First-principles data

[r²SCAN+rVV10] Bi2Zn13SnO8F24 [P2/m, No. 10]: bulk elastic modulus = 126 GPa
[r2SCAN] Sc2Mg7Sn [P4/mmm]: bulk elastic modulus = 46 GPa